Calculated properties

compound & symmetry & theory & result \\
\hline
BaSi6N8 & Imm2 & r²SCAN & elastic stiffness C11 299 GPa; elastic stiffness C12 96.1 GPa; elastic stiffness C13 87.0 GPa; elastic stiffness C22 348 GPa; elastic stiffness C23 71.4 GPa; elastic stiffness C33 392 GPa \\
Ga2Te3 & Cc & r2SCAN+rVV10 and r2SCAN & elastic stiffness C46 -6.7 GPa \\
Cu2GeS3 & Cmc21 & r²SCAN & elastic stiffness C44 27.8 GPa; elastic stiffness C55 32.0 GPa; elastic stiffness C66 35.6 GPa \\
SrAlGeH & P3m1 & r²SCAN & elastic stiffness C11 144 GPa; elastic stiffness C12 36.2 GPa; elastic stiffness C13 20.7 GPa; elastic stiffness C33 71.9 GPa; elastic stiffness C44 42.0 GPa; elastic stiffness C14 -15.1 GPa \\
Cs2CdV2O6Cl2 & Cm & r²SCAN & elastic stiffness C46 -0.5 GPa \\
ZnInGaSe4 & I-4 & r2SCAN+rVV10 and r2SCAN & elastic stiffness C16 1.4 GPa \\
BaSr2MoN4 & Pmn21 & r²SCAN & elastic stiffness C44 28.6 GPa; elastic stiffness C55 35.6 GPa; elastic stiffness C66 13.3 GPa \\
Cu2MgSiTeSe3 & Cm & r²SCAN & elastic stiffness C11 103 GPa; elastic stiffness C12 35.3 GPa; elastic stiffness C13 49.2 GPa; elastic stiffness C22 106 GPa; elastic stiffness C23 52.3 GPa; elastic stiffness C33 77.9 GPa \\
ordered CdSe0.5S0.5 & P3m1 & r2SCAN+rVV10 and r2SCAN & elastic stiffness C11 78.8 GPa; elastic stiffness C12 50.6 GPa; elastic stiffness C13 43.7 GPa; elastic stiffness C33 88.8 GPa; elastic stiffness C44 12.6 GPa; elastic stiffness C14 -0.9 GPa \\
SiPN3 & Cc & r²SCAN & elastic stiffness C11 256 GPa; elastic stiffness C12 76.8 GPa; elastic stiffness C13 29.5 GPa; elastic stiffness C22 408 GPa; elastic stiffness C23 54.0 GPa; elastic stiffness C33 373 GPa \\
KNaTeO3·3H2O & P31c & r²SCAN & elastic stiffness C11 52.3 GPa; elastic stiffness C12 15.4 GPa; elastic stiffness C13 20.3 GPa; elastic stiffness C33 42.1 GPa; elastic stiffness C44 18.7 GPa; elastic stiffness C15 0.0 GPa \\
Ca2Ru2O7 & Ima2 & r2SCAN and HSE06 & elastic stiffness C11 259 GPa; elastic stiffness C12 104 GPa; elastic stiffness C13 120 GPa; elastic stiffness C22 229 GPa; elastic stiffness C23 86.9 GPa; elastic stiffness C33 336 GPa \\